compound; space group; method; remark; result; measured
trigonal SrMg₂N₂; P3̄m1; HSE; -; computed least direct gap 2.96 eV; -
willemite (zinc silicate); -; HSE; -; computed least direct gap 4.82 eV; band gap 5.4 eV (willemite)
tetragonal AlHfSbO₆; P4₂nm; r²SCAN; -; computed least direct gap 3.58 eV; -
orthorhombic MgScInS₄; Imma; HSE; -; "computed least direct gap 2.56 eV; computed band gap with spin-orbit coupling 2.55 eV"; -
orthorhombic barium metasilicate; Pnma; HSE; -; "computed least direct gap 5.38 eV; computed band gap with spin-orbit coupling 5.32 eV"; -
hexagonal W₂TeSe₃; P6̄m2; HSE; -; computed least direct gap 1.18 eV; -
rock-salt barium sulfide; -; HSE; -; "computed least direct gap 3.25 eV; computed band gap with spin-orbit coupling 3.07 eV"; smallest direct gap 3.94 eV (NaCl structure, 2 K, at X), band gap 3.81 eV (NaCl type, single crystal, 2 K, indirect, X conduction band to Gamma valence band)
KLiAgSbS4; P-421m; HSE; -; "computed least direct gap 2.33 eV; computed band gap with spin-orbit coupling 2.33 eV"; -
tetragonal strontium fluoroberyllate; I4₁/amd; HSE; -; computed least direct gap 9.86 eV; -
K2CuSiO4; Pca21; HSE; -; computed least direct gap 3.14 eV; -
trigonal Hf₂(CN₂)N₂; P3̄m1; HSE; -; "computed least direct gap 3.87 eV; computed band gap with spin-orbit coupling 3.53 eV"; -
NiAs-type barium oxide; P6₃/mmc; HSE; -; "computed least direct gap 3.84 eV; computed band gap with spin-orbit coupling 3.80 eV"; "BaO (NaCl type, Fm-3m): smallest direct gap 3.98 eV (single crystal, 2 K, direct gap at X point); BaO (phase not stated): band gap 3.98 eV (2 K, direct, at X)"
tetragonal Hg₂SnSe₄; I4̄; HSE; -; "computed least direct gap 1.01 eV; computed band gap with spin-orbit coupling 0.87 eV"; -
orthorhombic BeGeAs₂; Pna2₁; r²SCAN; -; computed least direct gap 1.12 eV; -
orthorhombic Mg₇Zn₃Ni₅O₁₅; Imm2; HSE; -; "computed least direct gap 4.17 eV; density 5.36 g/cm³; energy above competing phases 26 meV/atom"; -
hexagonal ErGaO₃; P6₃cm; HSE; 4f levels left out; "computed least direct gap 4.75 eV; computed band gap with spin-orbit coupling 4.69 eV"; -